Computed values

formula, symmetry, theory, remark, ΔE_f [eV atom⁻¹]
CdBeSSe, P3m1, PET-OMAD-S (machine-learned potential), -, -0.64
VMoSeTe₃, P3m1, DFT (LDA), doubtful: it includes the strain energy of another functional's geometry, -0.37
GeHfO₄, Cmmm, MACE-MPA-0 (machine-learned potential), -, -2.68
HfSSe, P3m1, PBE+D3(BJ), -, -1.52
Mg3ZnTe4, R-3m, PET-OMat-S (machine-learned potential), -, -0.64
Ti₂NbW₃Al₁₀, P4mm, rSCAN, doubtful: it includes the strain energy of another functional's geometry, -0.26
Hg₅SSe₄, R3m, DFT (LDA), -, -0.21
CdZn₂O₃, Imm2, DFT-PBE, -, -1.28
Pd₄GeSn, P6̄m2, vdW-DF-C09, doubtful: it includes the strain energy of another functional's geometry, -0.42
MnFeCo₃Ni₃, P4̄m2, DFT-PBE, -, -0.02
Cs₄Sb₃Br₃, Cm, revPBE+D3(BJ), doubtful: it includes the strain energy of another functional's geometry, -1.01
W2MoSi6, C222, PET-OMat-S (machine-learned potential), -, -0.33